formula	space group	method	density of states within about 0.2 eV of the Fermi energy [states/eV per atom]
Cd$_5$Cu	#47	SCAN+rVV10	0.274